1. clean Au(111), surface Au atom (bonded to 9 Au, and to Cl of the adsorbate; level with the adsorbate-free surface's top heavy atom; one of 5 alike) beside the adsorbed product of the step MoCl5 → MoCl4* + Cl*, coverage 0.86 × 10¹⁴ cm⁻²: r2SCAN on r2SCAN+rVV10 geometries (remark: the real surface's full reconstruction is left out; the product may have lower forms) net Bader charge of the gold atom in the ground state 0.09 e, Bader charge of Au with the core hole (hole charge included) 0.42 e, CLS_max − CLS_min for Au 4f7/2 over like atoms (initial state) 0.17 eV
2. Hf on Si's site near the interface of monoclinic HfO2(001) on amorphous SiO2, 6.3 Å into the amorphous SiO2 from interface 2, at a site bonded to 4 O, Fermi level at the VBM of monoclinic HfO2, against hcp Hf and Si: HISS (remark: one site in one model; a hybrid's energy for a metal is a doubtful reference; not checked against measurements) formation energy of the 0 charge state -0.71 eV
3. regular O atom near the interface of SiO2 on Si0.75Ge0.25(001) strained to Si, 0.5 Å into the amorphous SiO2 from interface 2, total charge +1, reaction: H in a bond of the channel → H on the interface's O: HSE06 + transition-state theory with a kT/h prefactor (remark: one path at one site in one model; an end point may not be fully relaxed; more than one step, with one saddle converged; the reactants have a lower arrangement; not checked against measurements) log10 of the ZPE-corrected forward rate constant in s⁻¹ at 125 °C -2.1, log10 of the ZPE-corrected forward rate constant in s⁻¹ at 400 °C 4.3
4. hexagonal La2O3 with a bare (0001) surface, F atom (bonded to Mo, and to La of the surface) of intact adsorbed MoF6, coverage 0.83 × 10¹⁴ cm⁻²: PBEsol ΔSCF on r2SCAN+rVV10 geometries (remark: its lab check passed, but had no case like this; partly dissociated, with a bond stretched by over 18%; at best metastable, as a reacted form is lower; a bond of the surface opens; a little less sure, as it converged slowly) E_B(F 1s) (adsorbate-free surface E_vac = 0, calibrated to one experimental line) 689.19 eV
5. TS2 for cleavage of the Si–O bond of the SiO2 model cluster SiF3-OSiH3 by H3PO4 in water, no further explicit waters, etchant at 1 mol/L, associative path; at this point: H transfer: B3LYP-D4/C-PCM distance between the central Si and the leaving O 1.803 Å, imaginary-mode frequency ν_i (magnitude) 719 cm^-1
6. bond scission in cyclo[CH(SiH3)CHCHCHCH]* giving (Cp)* and SiH3* on the Si-terminated (210) facet of HfSi (cell edges b < c < a): rev-vdW-DF2 (remark: this method missed its lab check) activation energy from the adsorbed reactant 0.43 eV, saddle-point energy with respect to the gaseous reactant -1.51 eV
7. α-quartz SiO2(0001) surface with a coverage of 9.7 F per nm², etch step (*O)SiF3 + Cl2(g) → *OCl + SiClF3(g) (Cl2 breaking the last Si-O back bond; once the site has reacted with 1 HF), periodic surface cell, 1.44 nm² in area: transition-state theory on HSE06-D3(BJ)//r2SCAN+rVV10 (remark: r2SCAN+rVV10 missed its lab check on barriers; a lower path may exist) log10 of the rate in s⁻¹ at which a free site reacts over the barrier with the gas at 1 Torr, 25 °C -46.7, log10 of the rate in s⁻¹ at which a free site reacts over the barrier with the gas at 1 Torr, 250 °C -25.8, log10 of the rate in s⁻¹ at which a free site reacts over the barrier with the gas at 1 Torr, 600 °C -14.5, log10 of the rate constant (s⁻¹) from the adsorbed state at 25 °C -40.4, log10 of the rate constant (s⁻¹) from the adsorbed state at 250 °C -18.2
8. gas-phase dissociative ionization e⁻ + Si(NH2)(NMe2)3 → Si(NH2)(NMe2)2 + NMe2⁺ (rearranged) + 2 e⁻: ωB97M-V//ωB97X-D3(BJ) (remark: not checked against measurements) 0 K thermochemical limit for the reaction 10.07 eV
9. antiferroelectric lead(II) zirconate, Au at the Pb position, 4h site, CN = 8 (O), d_avg = 2.73 Å: r2SCAN meta-GGA Bader charge of the Au atom in charge state +3 1.09 e, Bader charge of the Au atom in charge state +1 1.07 e, Bader charge of the Au atom in charge state -1 0.39 e, Bader charge of the Au atom in charge state -3 -0.61 e
10. α-molybdenum(IV) telluride, Gd at the Mo position: r2SCAN+rVV10 (remark: the spin is unsure) number of unpaired electrons outside 4f shells in charge state 0 1, number of unpaired electrons outside 4f shells in charge state -1 2, number of unpaired electrons outside 4f shells in charge state -2 1, number of unpaired electrons outside 4f shells in charge state -3 0.0
11. amorphous phase of In-Ga-Zn-O with 2:1:1 cation stoichiometry, metal with a share of the trapped electrons at an O vacancy (charge 0): r2SCAN ΔSCF (remark: not checked against measurements; a learned potential made the glass; some sites may ionize in a larger cell; some sites include a lasting rearrangement of the glass) average In 3d chemical shift for indium bonded to 5 O (10 sites, relative to the mean indium binding energy in the defect-free film) -0.40 eV
12. Si2H6* dissociation to SiH3SiH2* + H* on I/Mo(321) with 6.3 I atoms/nm², slab area 1.11 × 10⁻¹⁴ cm² per cell: rev-vdW-DF2 (remark: not checked against measurements; the layer rearranges into a higher form than its reference, and a lower one may exist; an adsorbate has partly split; an adsorbed state may be short-lived; it may split as it lands) reaction energy with each species adsorbed separately -0.81 eV
13. interstitial H near the Si2N2O/Si(001) interface, d = 5.6 Å into Si from interface 1, 2-fold Si coordination for q = +1, 1-fold for q = -1: r2SCAN meta-GGA (remark: one site in one model; its depth differs with its charge; the same calculation in HSE06 missed its lab check) E_t − E_v (+1/-1), Si 0.57 eV
14. clean GaAs (111)B substrate with the (2×2) surface structure, reaction Ga(C2H5)3(g) → Ga(C2H5)2* + C2H5* (dissociative adsorption) at two atoms of one trimer (bare As and bare As), slab model with a 1.66 nm² lateral cell: rev-vdW-DF2//r2SCAN+rVV10 (remark: r2SCAN+rVV10 missed its lab check on barriers) activation barrier relative to the adsorbed state 1.21 eV, ΔE_TS with reactants at infinite separation as reference 0.50 eV, overall activation energy, largest rise from any state to a later one 1.21 eV
15. HCOOH* → HCOO* + H* step on the (111) facet of Rh precovered with 1.3 hfac per nm², 1.57 nm² cell, hfac: hexafluoroacetylacetonate: r2SCAN+rVV10//rev-vdW-DF2 (remark: not checked against measurements; the slab's lower magnetic state isn't used) reaction energy with each species adsorbed separately -0.70 eV
16. H-Ge(111) surface with each top Ge atom singly terminated, etch step (*Ge)GeH2Cl + HF(g) → *GeH + GeH2ClF(g) (HF breaking the last Ge-Ge back bond), simulation box with 1.25 nm² in-plane area: transition-state theory on rev-vdW-DF2//r2SCAN+rVV10 (remark: r2SCAN+rVV10 missed its lab check on barriers) log base 10 of the number of barrier crossings per second per open site from the gas at 25 °C and 1 Torr -21.8, log base 10 of the number of barrier crossings per second per open site from the gas at 250 °C and 1 Torr -11.2, log base 10 of the number of barrier crossings per second per open site from the gas at 600 °C and 1 Torr -5.5, log10 of the rate constant in s⁻¹ for reaction from the adsorbed state at 25 °C -17.0, log10 of the rate constant in s⁻¹ for reaction from the adsorbed state at 250 °C -4.6, log10 of the rate constant in s⁻¹ for reaction from the adsorbed state at 600 °C 2.0
17. amorphous HfO2 surface with 6.7 OH groups per nm², band of the bend of OH bonded to two Hf (mixed with the symmetric Hf-O stretch of OH bonded to two Hf; the 5th highest in wavenumber of 5 such; 2 modes per cell) at the reacting site before the step O-H* + MoO2Cl2 → O-MoO2Cl* + HCl, computational cell 1.2 nm² in area: r2SCAN+rVV10 (remark: not checked against measurements; one small patch, and a learned potential made the glass; less sure, as it couples to atoms that were held) I_IR per cell (E ⊥ surface) 25 km/mol
18. c-diindium trioxide, complex formed by Al at the In position and Ga at the In position, charge +1, spin 1/2, on the In site with 6 O at a mean 2.18 Å and the In site with 6 O at a mean 2.19 Å, about C1 symmetry, nucleus: In with 6 O at 2.09 to 2.36 Å, 4.77 Å from the atom with the most spin: r2SCAN on HSE06 geometries indium-115 quadrupole coupling constant eQV_zz/h -206 MHz, spin density integrated over the atom's Voronoi cell 0.001 electrons
19. SiBr3N(CH3)2 adsorbed on the TiSi2 (131) facet terminated by silicon and titanium (C54 structure, a axis shortest, c axis longest): rev-vdW-DF2 (remark: this method missed its lab check on binding energies; some starts fell apart, so it may be short-lived) ΔG of adsorption at 200 °C and a pressure of 10 Pa, harmonic adsorbate model 0.04 eV, ΔG of adsorption at 300 °C and a pressure of 10 Pa, harmonic adsorbate model 0.32 eV, ΔG of adsorption at 400 °C and a pressure of 10 Pa, harmonic adsorbate model 0.60 eV
20. glassy InGaZnO4, reaction In-O + HF → In-F + H-O of one molecule with one In-O bond, one scissile bond of 2.12 Å picked for a low-energy TS, attacked In centre bearing 6 O, departing O bearing 1 Zn and 2 In at 116° and 138° to the scissile bond: r2SCAN+rVV10 (remark: this method missed its lab check on reaction energies; a learned potential made the glass; other bonds change too; the search is unsure in glasses with a metal; the molecule falls apart with no barrier; the attacked bond doesn't fully break) reaction free energy (25 °C, 1 bar of each gas) -0.55 eV, reaction free energy (400 °C, 1 bar of each gas) 0.02 eV, reaction free energy (900 °C, 1 bar of each gas) 0.76 eV
21. AlH(CH3)2* dissociation to AlH(CH3)* + CH3* on Ir-precovered IrAl(110) (Al/Ir termination, 15.6 Ir adatoms nm⁻²), slab area 1.02 × 10⁻¹⁴ cm² per cell: rev-vdW-DF2 (remark: this method missed its lab check on clean surfaces' barriers; further bonds break past the saddle) saddle-point energy with respect to the gaseous reactant -2.95 eV
22. FeCl2 (bulk) (C2/m), etch reaction FeCl2(s) + HI(g) → FeClI(g) + HCl(g): HSE06-D3(BJ)//r2SCAN+rVV10 (remark: only r2SCAN+rVV10 has a lab check's verdict) energy change of the overall reaction per etched atom 2.10 eV
23. wurtzite AlN (P63mc), vanadium (V, which isn't a vacancy) on Al's site, charge -1, spin 3/2, about C1 symmetry, nucleus: Al with 4 N at 1.84 to 1.90 Å, 3.13 Å from the atom with the most spin: PBEsol on HSE06 geometries ²⁷Al quadrupolar coupling constant -3.65 MHz, spin density integrated over the atom's Voronoi cell 0.011 electrons
24. monolayer AgInP2Se6 with a CuInP2S6-type structure, P↓, relaxed from a polar initial configuration: r2SCAN+rVV10 (remark: it has no polar well) lattice constant 6.490 Å
25. amorphous indium-zinc oxide (2:1 In:Zn), O atom (bonded to 3 In and 1 Zn; 3.81 Å from the defect) at an O vacancy holding two H (charge 0; as two H on metals; the missing O was bonded to 4 In; nearest metals In at 1.7 Å, In at 2.4 Å, In at 2.4 Å, In at 2.8 Å and Zn at 3.7 Å): r2SCAN meta-GGA (remark: not checked against measurements; a learned potential made the glass; includes a lasting rearrangement of the glass; with the core hole its sign may differ) ΔE_B(O 1s, initial state) with respect to the pristine-film O average -0.13 eV, initial-state oxygen 1s core-electron binding energy minus that of the same atom without the defect 0.12 eV
26. (111) surface of TiN with a full oxygen overlayer where the next nitrogen layer would lie and hydrogen on every third oxygen atom, Si atom (in SiH3; bonded to 3 H, and to O of the surface) of the adsorbed product of the step O-H* + SiH3(NiPr2) → O-SiH3* + HNiPr2, coverage 1.08 × 10¹⁴ cm⁻²: RPBE ΔSCF on r2SCAN+rVV10 geometries (remark: not checked against measurements; an idealized termination; the product may have lower forms) Si 2p3/2 CLS (reference: Si bonded to 3 H and N in SiH3(NiPr2) gas, WF of the adsorbate-free surface added) -1.39 eV
27. amorphous In-Zn oxide (In:Zn = 1:1), O atom (neighbours Zn at 1.99 Å (which has 4 O), Zn at 1.99 Å (4 O), In at 2.16 Å (5 O), In at 2.17 Å (6 O)), defect-free, quenched sample 6: r2SCAN ΔSCF (remark: not checked against measurements; a learned potential made the glass) O 1s binding energy relative to the average for oxygen in the defect-free film -0.13 eV
28. hydroxylated monoclinic ZrO2(-111) surface (4.5 bridging OH/nm²), Cl atom (bonded to Si; accepting an H bond from O) of intact adsorbed Si2Cl6, coverage 0.75 × 10¹⁴ cm⁻²: HSE06 ΔSCF on r2SCAN+rVV10 geometries (remark: not checked against measurements; partly dissociated, with a bond stretched by over 18%; a bond of the surface opens) chemical shift ΔE_b of the chlorine 2p3/2 binding energy relative to chlorine bonded to silicon in Si2Cl6 vapour -3.49 eV
29. fluorinated α-Al2O3 (0001) surface with an F coverage of 10.2 nm⁻², reaction Al(NH2)* + 2 F* → Al vacancy + AlF2(NH2)(g) at a top Al atom (originally bonded to 3 F and 3 O), 1.37 nm² supercell with the surface rebuilt: ωB97M-V//r2SCAN+rVV10 (remark: not checked against measurements; the surface has many rebuilt forms, and lower ones may exist) desorption energy (E_des) of the etch product 5.48 eV
30. Si (elemental silicon), complex formed by a substitutional Ge impurity and a substitutional Se impurity, +1 charge state, S = 1/2, near-C3v symmetry: HSE06 hybrid DFT (remark: probably depends on the cell's size) total net spin on germanium atoms 0.14 electrons, total net spin on selenium atoms 0.03 electrons, total net spin on silicon atoms 0.83 electrons
31. the reaction CH2C(CH2)NH* → CH2C(CH2)N* + H* on Al-terminated NiAl(100): harmonic transition-state theory on optB88-vdW//rev-vdW-DF2 (remark: the same calculation in rev-vdW-DF2 missed its lab check on barriers) lg(k_fwd/s⁻¹) at 200 °C 1.8, lg(k_fwd/s⁻¹) at 300 °C 3.8, lg(k_fwd/s⁻¹) at 400 °C 5.2, 300 °C reverse rate constant per site at unit coverages, log10(k/s⁻¹) -4.0
32. ordered Hf0.5Zr0.5O2 (Pc), complex formed by Sc at the Hf position and an O vacancy, 2Hf+1Zr-coordinated O site (mean 2.11 Å), net spin polarization 1 μB in the +2 charge state and 0 μB in the +1 charge state: DD-r2SCAN (remark: the host also self-traps holes; from an extrapolated curve; such barriers missed their lab check, and real ones can be far lower) ΔE_b for hole capture, q = +1 (classical, from potential energy curves along the configuration coordinate) 0.04 eV, E_b (Marcus), hole capture, q = +1 0.04 eV